Simulation summary

TASK on r²SCAN geometries gives BP (F-43m) with Ge on 3.12% of the P sites (1.3×10²¹ cm⁻³) (periodic array of neutral dopants, at the undoped r2SCAN lattice, no spin-orbit coupling) (remark: not checked against measurements) a doping-induced shift of the lowest level of the split conduction band edge of 0.068 eV, an unfolding weight of the lowest-energy CBM sublevel of 89 %, a doping-induced energy shift of the second level from the bottom of the split CB edge manifold of 0.217 eV and an unfolded spectral weight of the second-lowest component of the split conduction band minimum of 9 %.
ωB97X-D3(BJ) predicts that gaseous Pt(C2Me2)(CO)2⁻ (doublet, anion of: (2-butyne)dicarbonylplatinum) (remark: more diffuse functions might bind the anion more; the ion is at best metastable) has a zero-point energy of 2.734 eV.
optB86b-vdW on r²SCAN geometries gives vacancy-mediated Cr diffusion in B2 Ti1 [P6/mmm, no. 191] (Ti-site substitutional–vacancy pair, vacancy also on the Ti site) a magnetic moment of Cr in the lowest-energy state of 0 μ_B.
HSE06 hybrid DFT predicts that Ta on Zr's site in monoclinic ZrO2 [P21/c] (charge 0, spin 1/2, about C1 symmetry, nucleus: O with 1 Ta at 2.12 Å and 3 Zr at 2.16 to 2.27 Å, 2.12 Å from the atom with the most spin) has a principal component of A(¹⁷O) with the smallest absolute value of 3.92 MHz, a ¹⁷O A-tensor eigenvalue of intermediate magnitude of -4.77 MHz, a ¹⁷O A-tensor eigenvalue of largest magnitude of 5.18 MHz and a core-polarization contribution to the ¹⁷O isotropic hyperfine coupling constant of 0.94 MHz.
optB88-vdW//rev-vdW-DF2 gives the reaction AlH3(N(CH3)3)* → AlH3* + N(CH3)3* on Al/Ni-terminated NiAl(110) precovered with 1.2 iPr-dad per nm² (1.64 nm² cell, iPr-dad: 1,4-diisopropyl-1,4-diazabutadiene) (remark: the same calculation in rev-vdW-DF2 missed its lab check on clean surfaces' barriers; the barrier may be too high, as the path starts above the reactants' lowest state) an activation barrier relative to the adsorbed reactant of 1.01 eV and a transition-state energy referenced to the vapour-phase reactant of -0.71 eV.
HSE06 hybrid DFT predicts that Cr on Ge's site in rutile GeO2 [P42/mnm] (charge -1, spin 3/2, about D2h symmetry, nucleus: O with 2 Ge at 1.84 Å and 1 Cr at 1.96 Å, 1.96 Å from the atom with the most spin, mean of 2 alike) has a ¹⁷O Fermi contact term of 4.68 MHz, an anisotropic ¹⁷O hyperfine coupling constant b (A∥ = a + 2b) of -0.88 MHz, an e²qQ/h for ¹⁷O of 7.32 MHz, a η_Q of 0.39, a site spin magnetisation (Voronoi-cell integration) of 0.019 electrons and a l = 0 projected spin population in the atom's PAW sphere of -0.002 electrons.
r2SCAN meta-GGA predicts that Cl in an interstitial position in N1 Nb2 [P-31m, no. 162] (ground-state site, kick-out geometry with Cl on the N site, Cl neighbors: 6 Nb and 1 N, matrix N shifted off-lattice, Cl source: HCl, by-product: H2) (remark: not checked against measurements; the lowest interstitial has a host atom off its site, which may take a high barrier to reach; in the undisturbed crystal it would dissolve less, bind to vacancies more strongly and perhaps move faster) has a dissolution energy neglecting zero-point vibrations of 4.65 eV and a dissolution energy including zero-point vibrational energy of 4.67 eV.
RPBE on r²SCAN geometries gives Bi substituted at the Ni position in non-crystalline Ni55W45 (average over sites) (remark: not checked against measurements; a learned potential made the glass) a site-substitution energy against elemental bulk Bi and Ni of 2.59 eV.